ZrMoTi2Si4 (space group Pmmm) | DFT (PBEsol) | density of states within about 0.2 eV of the Fermi level 0.557 states/eV per atom
PtPdNi2Ge4 (space group Pm), biaxial ε∥ = +2.4%, (001) plane | DFT (PBEsol) | density of states within about 0.2 eV of the Fermi level 0.265 states/eV per atom | energy relative to the unstrained cell 10.91 meV/atom | mean in-plane stress, positive in tension 4.973 GPa
LaOs3Si2 (space group P6/mmm) | DFT (PBEsol) (remark: doubtful) | density of states within about 0.2 eV of the Fermi level 0.887 states/eV per atom
HfCu (space group Cm) | PW91 | density of states within about 0.2 eV of the Fermi level 0.848 states/eV per atom
CrCoNi2B4 (space group Pm), +1.5% equibiaxial strain in (001), other strain components zero | DFT (PBEsol) | density of states within about 0.2 eV of the Fermi level 0.457 states/eV per atom | energy relative to the unstrained cell 7.412 meV/atom | mean in-plane stress, positive in tension 9.786 GPa
Y2PBrCl2 (space group Pmmm) | BLYP | density of states within about 0.2 eV of the Fermi level 0.289 states/eV per atom
MnMoB2 (space group I-4m2) | DFT (PBEsol) | density of states within about 0.2 eV of the Fermi level 0.350 states/eV per atom | spin polarisation near the Fermi level -24.13 % | largest spin moment on one atom 1.766 μB
TaNbN (space group P4/nmm) | DFT (PBE) | density of states within about 0.2 eV of the Fermi level 0.544 states/eV per atom